Computed values

Crystal & System & Theory & Remark & Binding energy Eb of the aluminum 2p3/2 level with respect to the vacuum level of the surface without adsorbates (calibrated to one measured line) [eV] \\
\hline
bare α-Al2O3(0001) & surface Al atom (bonded to 3 O, and to C of the adsorbate; 0.5 Å above the adsorbate-free surface's top heavy atom) beside reacted ZrCp(NMe2)3 (split into C6H18N3Zr (on Al and O) and C5H5 (on Al)), coverage 0.73 per nm² & r2SCAN ΔSCF on r2SCAN+rVV10 geometries & its lab check passed, but had no case like this; its calibration, in a metal, may not carry over; other products may be lower & 77.44 \\